Calculated properties

1. wolframite-type magnesium molybdate: LDA average electron effective mass 1.64 m₀
2. SnTlCsCl5Br (Imm2, no. 44): r2SCAN cell volume per atom 31 Å3/atom